Simulation summary

| crystal | functional | remark | result |
|---|---|---|---|
| MoBr$_{3}$ on Si-terminated hexagonal MoSi$_{2}$(10$\bar{1}$1) | rev-vdW-DF2 | the surface itself rearranges; some starts fell apart, so it may be short-lived | shortest bond from adsorbate Mo to surface Si 2.30 Å; shortest bond from adsorbate Mo to surface Mo 2.77 Å; shortest bond from adsorbate Br to surface Mo 2.65 Å; shortest bond from adsorbate Br to surface Si 2.38 Å; longest Mo-Br bond length within the adsorbate 2.87 Å |
| MoHCp2 adsorbed on Si-terminated Mo5Si3(110) | rev-vdW-DF2 | - | shortest bond from adsorbate Mo to surface Si 2.58 Å; shortest bond from adsorbate Mo to surface Mo 3.41 Å; shortest bond from adsorbate C to surface Mo 2.21 Å; shortest bond from adsorbate H to surface Mo 1.95 Å; longest Mo-C bond length within the adsorbate 2.48 Å; longest C-C bond length within the adsorbate 1.51 Å |